When ordered AlP₀.₆As₀.₄ in Imm2 (at 2 GPa) is calculated with r2SCAN, the a is 3.899 Å, the unit-cell parameter b is 19.48 Å, the cell parameter along the c axis is 5.508 Å, the crystal density is 2.998 g cm⁻³, the mean nearest-neighbour distance is 2.370 Å and the minimum distance from As to its nearest neighbors is 2.420 Å.

When WO3 in Pbcn (at 3 GPa) is calculated with HSE06, the a is 7.351 Å, the unit-cell parameter b is 7.644 Å, the cell parameter along the c axis is 7.433 Å, the crystal density is 7.374 g cm⁻³ and the relative change in volume ΔV/V0 is -5.445 %. Experimentally, WO3 (orthorhombic, Pbcn) at ambient pressure has a density of 7160 kg/m³ (298 K).

When Ti₂Cr in Cmcm (+2.4% uniaxial strain along [010]) is calculated with r2SCAN, the a is 3.052 Å, the unit-cell parameter b is 13.13 Å, the cell parameter along the c axis is 4.545 Å, the crystal density is 5.387 g cm⁻³, the mean nearest-neighbour distance is 2.483 Å and the minimum distance from Ti to its nearest neighbors is 2.478 Å.

When WMoSiGe₃ in Cm (-0.5% uniaxial strain along [100]) is calculated with r2SCAN, the a is 8.693 Å, the unit-cell parameter b is 3.294 Å, the cell parameter along the c axis is 6.593 Å, the crystal density is 9.980 g cm⁻³, the mean nearest-neighbour distance is 2.627 Å and the minimum distance from Ge to its nearest neighbors is 2.601 Å.

When ScInAl2O6 in P-3m1 is calculated with HSE06, the a is 3.235 Å, the cell parameter along the c axis is 11.66 Å, the crystal density is 4.867 g cm⁻³ and the mean nearest-neighbour distance is 1.921 Å.

We ran r2SCAN on B1 TaC (-1.5% uniaxial strain along [111]) and found that its a is 4.453 Å, its crystal density is 14.52 g cm⁻³, its mean nearest-neighbour distance is 2.227 Å, its minimum distance from C to its nearest neighbors is 2.227 Å, its d_max from C to its first coordination shell is 2.227 Å and its avg. transverse strain εT is 0.428 %. In the lab, unstrained TaC (Fm-3m) shows a density of 14.48 g/cm³ (theoretical density). In the lab, unstrained TaC (cubic, Fm-3m) shows a = 4.454 Å.

When Na2MgZnSb2 in P-4m2 is calculated with HSE06, the a is 4.826 Å, the cell parameter along the c axis is 6.827 Å, the crystal density is 3.961 g cm⁻³, the mean nearest-neighbour distance is 2.946 Å and the average distance from Sb to its 8 nearest neighbors is 2.956 Å.

When Y2SnN in R-3m is calculated with r2SCAN, the a is 3.549 Å, the cell parameter along the c axis is 22.85 Å, the crystal density is 6.206 g cm⁻³ and the mean nearest-neighbour distance is 2.633 Å.

When TiMoGe₂Si₂ in Amm2 (-2% uniaxial strain along [001]) is calculated with r2SCAN, the a is 4.640 Å, the unit-cell parameter b is 4.668 Å, the cell parameter along the c axis is 7.968 Å, the crystal density is 6.643 g cm⁻³, the mean nearest-neighbour distance is 2.629 Å and the minimum distance from Si to its nearest neighbors is 2.605 Å.

When Hf3TiIr4 in Imm2 (-0.5% biaxial strain in the (100) plane) is calculated with r2SCAN, the a is 6.071 Å, the unit-cell parameter b is 6.991 Å, the cell parameter along the c axis is 6.272 Å, the crystal density is 16.87 g cm⁻³, the mean nearest-neighbour distance is 2.711 Å and the minimum distance from Hf to its nearest neighbors is 2.734 Å.

We ran r2SCAN on KNaZn₂P₂ in P3̄m1 and found that its a is 4.031 Å, its cell parameter along the c axis is 9.313 Å, its crystal density is 3.229 g cm⁻³ and its mean nearest-neighbour distance is 2.644 Å.

We ran r2SCAN+D3(BJ) on TaPt₂SSe₅ in P3m1 (-0.8% biaxial strain in the (0001) plane) and found that its a is 3.585 Å, its cell parameter along the c axis is 17.26 Å, its crystal density is 8.627 g cm⁻³, its mean nearest-neighbour distance is 2.507 Å, its minimum distance from Se to its nearest neighbors is 2.478 Å and its d_max from Se to its first coordination shell is 2.611 Å.

When InGa2P2As in I-4m2 is calculated with r2SCAN, the a is 4.004 Å, the cell parameter along the c axis is 17.09 Å, the crystal density is 4.742 g cm⁻³, the mean nearest-neighbour distance is 2.424 Å, the minimum distance from In to its nearest neighbors is 2.533 Å and the d_max from In to its first coordination shell is 2.533 Å.

When ordered Ta₀.₅Nb₀.₅W₃ in Cmmm is calculated with r2SCAN, the a is 6.390 Å, the unit-cell parameter b is 9.046 Å, the cell parameter along the c axis is 4.518 Å, the crystal density is 17.51 g cm⁻³ and the mean nearest-neighbour distance is 2.765 Å.

We ran HSE06 on GaScIn₂N₄ in Cm (-1% biaxial strain in the (100) plane) and found that its a is 10.57 Å, its unit-cell parameter b is 3.163 Å, its cell parameter along the c axis is 5.471 Å, its crystal density is 7.375 g cm⁻³, its mean nearest-neighbour distance is 2.188 Å and its minimum distance from N to its nearest neighbors is 2.144 Å.

When SnSTe in P6₃mc (-1% uniaxial strain along [1-100]) is calculated with r2SCAN+D3(BJ), the a is 3.872 Å, the cell parameter along the c axis is 12.43 Å, the crystal density is 5.688 g cm⁻³, the mean nearest-neighbour distance is 2.719 Å, the minimum distance from Te to its nearest neighbors is 2.882 Å and the d_max from Te to its first coordination shell is 2.884 Å.